Computed values

gamma-silicon nitride [Fd3̄m, #227] | MS2 | energy difference ΔE with respect to the P63/m phase 117.6 meV per atom